lead indium telluride (Pb<sub>4</sub>InTe<sub>5</sub>) (space group I4/mmm, #139) was studied in r²SCAN, where its v<sub>F</sub> (rms) equals 6.80 10⁵ m/s.